Simulation summary

ordered Hf₀.₅Zr₀.₅Se₂ (P4/nbm)
functional: GGA-PBE
remark: doubtful
mh* (harmonic average over directions): 0.199 m_e

ordered ZnS₀.₂Se₀.₄Te₀.₄ (R3m), ε = +2.4% along [112̄0], all other strain components zero
functional: GGA-PBE
remark: doubtful: the differences between the cells may be largely numerical noise or rounding
mh* (harmonic average over directions): 0.191 m_e